Computed values

Within rev-vdW-DF2, BN adsorbed on Rh(111) (remark: this method missed its lab check) is found to have a formation energy referenced to gas-phase BH3, NH3 and H2 of -0.71 eV.